DFT results

The band of the twist of NH2 bonded to Hf and Si (one mode per cell) at the reacting site after the step N-H* + Hf(NEtMe)4 → N-Hf(NEtMe)3* + HNEtMe on β-phase Si3N4 (0001) surface with areal densities of 6.0 NH2/nm² and 6.0 NH/nm² (simulation cell of 1.5 nm²) was studied in r²SCAN+rVV10 (remark: the product may have lower forms), where its share of the assigned vibration in the band equals 49 %.

Within r²SCAN+rVV10, the band of the rock of GeH3 bonded to Ge (mixed with the rock of GeH3 bonded to Si; 2 modes per cell) at the reacting site after the step Ge2H6(g) → GeH3* + GeH3* (at neighbouring atoms of two dimers in one row (bare Si and bare Ge)) on otherwise H-covered Si(001)-2×1 (2.4 nm² cell) (remark: the product may have lower forms) is found to have a share of the assigned vibration in the band of 70 %.

Within r²SCAN+rVV10, the band of the rock of CH3 bonded to N (mixed with the antisymmetric deformation of CH3 bonded to N; the highest in wavenumber of 3 such; 2 modes per cell) at the reacting site before the step O-H* + O-Hf(C5H5)(NMe2)2* → (O)2Hf(C5H5)(NMe2)* + HNMe2 (earlier: HfCp(NMe2)3 binds at O-H and loses NMe2 as HNMe2) on amorphous SiO2 surface carrying 4.1 × 10¹⁴ OH/cm² (simulation cell of 1.5 nm²) (remark: one small patch, and a learned potential made the glass) is found to have a share of the assigned vibration in the band of 65 %.

The band of the antisymmetric deformation of CH3 bonded to Si (mixed with the antisymmetric deformation of CH3 bonded to N; 4 modes per cell) at the reacting site after the step O-H* + SiMe2(NMe2)2 → O-SiMe2(NMe2)* + HNMe2 on hydroxylated (0001) surface of α-Al2O3 at a bridging OH coverage of 15.3 nm⁻² (simulation cell of 1.4 nm²) was studied in r²SCAN+rVV10 (remark: the product may have lower forms), where its share of the assigned vibration in the band equals 74 %.